Relaxed structures from a DFT study of Ru(C6H6)(chd) adsorbed on Ru(10-15) precovered with 5.9 NH per nm²

They can include metastable forms and reference structures, such as a clean host or a free molecule. Learned potentials proposed many of the starting structures, and made any amorphous part.

A slab (H10N10Ru100), relaxed in rev-vdW-DF2 with the first 50 atoms held:
120
Lattice="14.2115 0 0 -6.4626 11.9131 0 0 0 27.5" pbc="T T F"
Ru 7.378 0.919 6
Ru 6.086 3.301 6
Ru 4.793 5.684 6
Ru 3.501 8.067 6
Ru 2.208 10.449 6
Ru 0.273 0.148 6.134
Ru -1.02 2.53 6.134
Ru -2.312 4.913 6.134
Ru -3.605 7.296 6.134
Ru -4.897 9.678 6.134
Ru 4.793 1.058 6.803
Ru 3.501 3.441 6.803
Ru 2.208 5.824 6.803
Ru 0.916 8.206 6.803
Ru -0.377 10.589 6.803
Ru 11.899 0.287 6.937
Ru 10.607 2.67 6.937
Ru 9.314 5.053 6.937
Ru 8.022 7.435 6.937
Ru 6.729 9.818 6.937
Ru 2.208 1.198 7.607
Ru 0.916 3.581 7.607
Ru -0.377 5.963 7.607
Ru -1.669 8.346 7.607
Ru -2.962 10.729 7.607
Ru 9.314 0.427 7.741
Ru 8.022 2.81 7.741
Ru 6.729 5.192 7.741
Ru 5.437 7.575 7.741
Ru 4.144 9.957 7.741
Ru -0.377 1.338 8.41
Ru -1.669 3.72 8.41
Ru -2.962 6.103 8.41
Ru -4.254 8.485 8.41
Ru -5.547 10.868 8.41
Ru 6.729 0.567 8.544
Ru 5.437 2.949 8.544
Ru 4.144 5.332 8.544
Ru 2.852 7.714 8.544
Ru 1.559 10.097 8.544
Ru 11.25 1.477 9.214
Ru 9.957 3.86 9.214
Ru 8.665 6.242 9.214
Ru 7.372 8.625 9.214
Ru 6.08 11.008 9.214
Ru 4.144 0.706 9.348
Ru 2.852 3.089 9.348
Ru 1.559 5.471 9.348
Ru 0.267 7.854 9.348
Ru -1.026 10.237 9.348
Ru 8.679 1.62 10.019
Ru 7.373 4.005 10.009
Ru 6.096 6.367 10.018
Ru 4.801 8.784 10.028
Ru 3.494 11.141 9.986
Ru 1.559 0.841 10.131
Ru 0.281 3.228 10.12
Ru -1.031 5.62 10.131
Ru -2.307 7.986 10.135
Ru -3.609 10.386 10.126
Ru 6.078 1.763 10.78
Ru 4.797 4.14 10.797
Ru 3.483 6.521 10.775
Ru 2.194 8.909 10.795
Ru 0.916 11.28 10.785
Ru 13.196 0.993 10.936
Ru 11.885 3.36 10.933
Ru 10.601 5.762 10.938
Ru 9.28 8.114 10.932
Ru 7.987 10.499 10.941
Ru 3.447 1.865 11.597
Ru 2.157 4.27 11.612
Ru 0.858 6.636 11.607
Ru -0.418 9.034 11.62
Ru -1.724 11.376 11.615
Ru 7.991 5.911 11.827
Ru 6.684 8.24 11.751
Ru 5.476 10.62 11.793
Ru 10.619 1.159 11.873
Ru 9.351 3.49 11.861
Ru -2.976 9.186 12.315
Ru 0.988 2.08 12.359
Ru -0.315 4.453 12.385
Ru -1.582 6.882 12.368
Ru -4.158 11.581 12.377
Ru 7.904 1.163 12.485
Ru 5.278 6.04 12.549
Ru 4.052 8.374 12.473
Ru 6.608 3.538 12.648
Ru 2.689 10.706 12.598
Ru 5.387 1.394 13.227
N 8.231 4.47 13.205
Ru 2.839 6.17 13.238
Ru 9.96 7.024 13.195
Ru 1.56 8.541 13.227
Ru 8.666 9.303 13.177
Ru 0.27 10.932 13.23
N 4.374 11.534 13.193
Ru 7.483 11.734 13.204
Ru 12.613 2.269 13.288
Ru 4.184 3.837 13.348
Ru 11.37 4.591 13.264
N 10.495 2.614 13.375
N 7.954 7.421 13.398
N -2.588 6.431 14.048
N 0.071 1.564 14.081
N -5.061 10.986 14.071
N -1.148 4.027 14.179
H 8.553 4.659 14.165
H 7.421 7.147 14.232
H 4.653 11.679 14.171
H 10.027 2.366 14.258
N 5.706 2.976 14.394
N 4.39 5.608 14.355
H -2.151 6.65 14.95
H 0.472 1.806 14.994
H -4.643 11.165 14.991
H -0.781 4.229 15.117
H 4.717 5.772 15.313
H 6.014 3.167 15.354
